r2SCAN+rVV10 predicts that Cr_i in monoclinic arsenic selenide (space group P21/c) (remark: a lower state may be missing) has a Cr site-projected magnetic moment inside the PAW augmentation sphere, defect charge +2 of 3.34 μB, a Cr site-projected magnetic moment inside the PAW augmentation sphere, defect charge -1 of 2.76 μB, a Cr site-projected magnetic moment inside the PAW augmentation sphere, defect charge -2 of 3.03 μB and a Cr site-projected magnetic moment inside the PAW augmentation sphere, defect charge -3 of 2.83 μB.